r²SCAN+rVV10 predicts that Fe7Al2 (No. 164) (biaxial ε_∥ = +2.4%, (0001) plane) has a magnetic moment of 1.96 μB/atom.